DFT results

Calculations on an isolated pair of neutral Be and Tl atoms (lowest electronic state found, head-on collision, by centre-of-mass energy) with scalar-relativistic MP2 (remark: not checked against measurements) yield a distance of closest approach (at 1000 eV) of 0.4038 Å.